LaO12RbSi2Te2 (P-3)
functional: r²SCAN+rVV10
bulk elastic modulus: 96 GPa